Simulation summary

r2SCAN+U+rVV10 gives FeZrCl6 (C2/c, monoclinic) (remark: has imaginary modes) a most negative vibrational frequency of the lattice of -193 1/cm and a phonon cut-off frequency ν_max of 358 1/cm.

r2SCAN+U predicts that cubic double perovskite Sr2NiWO6 (remark: has imaginary modes) has a most negative vibrational frequency of the lattice of -119 1/cm and a phonon cut-off frequency ν_max of 875 1/cm.

DFT-r2SCAN gives ZnWO4 (P21/c) (remark: has imaginary modes) a most negative vibrational frequency of the lattice of -180 1/cm and a phonon cut-off frequency ν_max of 924 1/cm.

DFT-r2SCAN gives CuNbO3 (C2/m, monoclinic) (remark: has imaginary modes) a most negative vibrational frequency of the lattice of -34 1/cm, a phonon cut-off frequency ν_max of 942 1/cm and a frequency of the uppermost LO branch as q → 0 of 923 1/cm.

r2SCAN+U predicts that SrFe(AsO4)2 (C2/m, monoclinic) (remark: has imaginary modes) has a most negative vibrational frequency of the lattice of -82 1/cm, a phonon cut-off frequency ν_max of 909 1/cm and a frequency of the uppermost LO branch as q → 0 of 909 1/cm.

DFT-r2SCAN gives CuGa(SO4)2 (C2/m, monoclinic) (remark: has imaginary modes) a most negative vibrational frequency of the lattice of -50 1/cm, a phonon cut-off frequency ν_max of 1272 1/cm and a frequency of the uppermost LO branch as q → 0 of 1272 1/cm.

r2SCAN+rVV10 gives SiSe (C2, monoclinic) (remark: has imaginary modes) a most negative vibrational frequency of the lattice of -22 1/cm.

DFT-r2SCAN gives Sr2P2O7 (C2/m) (remark: has imaginary modes) a most negative vibrational frequency of the lattice of -75 1/cm, a phonon cut-off frequency ν_max of 1201 1/cm and a frequency of the uppermost LO branch as q → 0 of 1200 1/cm.